crystal	space group	method	result
Rb$_{2}$Tl$_{3}$OsO$_{6}$	C2/m, No. 12	r2SCAN	DOS at E$_{F}$ with SOC 0.21 per eV per atom
Ga6Sn	P4/nbm	r2SCAN	DOS at E$_{F}$ with SOC 0.34 per eV per atom
PtCu$_{4}$Au$_{4}$	I4/mmm, No. 139	r2SCAN	DOS at E$_{F}$ with SOC 0.26 per eV per atom
Ca4Al3Sn	Pmm2	r2SCAN	DOS at E$_{F}$ with SOC 0.52 per eV per atom
YHfGa$_{3}$	Cmcm, No. 63	r2SCAN	DOS at E$_{F}$ with SOC 0.37 per eV per atom
Au$_{3}$Zn$_{2}$	Fdd2, No. 43	r2SCAN	DOS at E$_{F}$ with SOC 0.22 per eV per atom
Ti$_{4}$InSb	C2/m, No. 12	r2SCAN	DOS at E$_{F}$ with SOC 0.83 per eV per atom
Hf$_{2}$TiNbN	P4/mmm, No. 123	r2SCAN	DOS at E$_{F}$ with SOC 0.57 per eV per atom; E$_{coh}$ (SOC) 6.36 eV atom⁻¹
La$_{8}$Ru$_{3}$Ir$_{2}$	C2/m, No. 12	r2SCAN	DOS at E$_{F}$ with SOC 0.34 per eV per atom; E$_{coh}$ (SOC) 5.18 eV atom⁻¹
AgPd$_{2}$AuO$_{4}$	P2/m, No. 10	r2SCAN	DOS at E$_{F}$ with SOC 0.07 per eV per atom
Sc$_{3}$CoPt	P$\bar{1}$, No. 2	r2SCAN	DOS at E$_{F}$ with SOC 0.64 per eV per atom; E$_{coh}$ (SOC) 4.99 eV atom⁻¹
Y$_{2}$FeIrO$_{7}$	Imma, No. 74	r2SCAN+U	DOS at E$_{F}$ with SOC 0.26 per eV per atom
Sc$_{2}$HfNi$_{9}$	P6$_{3}$/mmc, No. 194	r2SCAN	DOS at E$_{F}$ with SOC 0.86 per eV per atom; E$_{coh}$ (SOC) 5.00 eV atom⁻¹
BiCrTe2	R-3m	r2SCAN+rVV10	DOS at E$_{F}$ with SOC 0.29 per eV per atom
InNb$_{3}$Te$_{3}$	P2$_{1}$/m, No. 11	r2SCAN+rVV10	DOS at E$_{F}$ with SOC 0.42 per eV per atom
TaV$_{3}$Ru$_{4}$	R$\bar{3}$m, No. 166	r2SCAN	DOS at E$_{F}$ with SOC 0.79 per eV per atom; E$_{coh}$ (SOC) 6.05 eV atom⁻¹
Y$_{6}$C$_{2}$PTe$_{3}$	C2/m, No. 12	r2SCAN	DOS at E$_{F}$ with SOC 0.24 per eV per atom
AuHfN	Pmmn, No. 59	r2SCAN	DOS at E$_{F}$ with SOC 0.15 per eV per atom
Sr$_{3}$Ir$_{4}$Si$_{4}$	I$\bar{4}$3m, No. 217	r2SCAN	DOS at E$_{F}$ with SOC 0.45 per eV per atom
Ba$_{2}$IrAu	P2$_{1}$/m, No. 11	r2SCAN	DOS at E$_{F}$ with SOC 0.73 per eV per atom
Hf$_{2}$V$_{3}$Ga	R$\bar{3}$m, No. 166	r2SCAN	DOS at E$_{F}$ with SOC 1.09 per eV per atom
CaMgIrGe$_{2}$	I$\bar{4}$m2, No. 119	r2SCAN	DOS at E$_{F}$ with SOC 0.60 per eV per atom
Sr2Pd4AgSn3	P-4m2	r2SCAN	DOS at E$_{F}$ with SOC 0.46 per eV per atom
Ba2Au6Ga	P-3m1	r2SCAN	DOS at E$_{F}$ with SOC 0.35 per eV per atom